Computed values

KRbAl2Se4 (Pm) was studied in r2SCAN meta-GGA, where its volume equals 34.1 Å3/atom.